Computed values

| compound | case | functional | remark | interatomic potential at 2.6 Å [eV] | interatomic potential at 2.8 Å [eV] | interatomic potential at 3 Å [eV] | interatomic potential at 3.25 Å [eV] | interatomic potential at 3.5 Å [eV] |
|---|---|---|---|---|---|---|---|---|
| isolated neutral Ar–I atom pair | lowest electronic state found, relative to the separate atoms | scalar-relativistic CCSD(T) | not checked against measurements | 0.751 | 0.351 | 0.149 | 0.034 | -0.009 |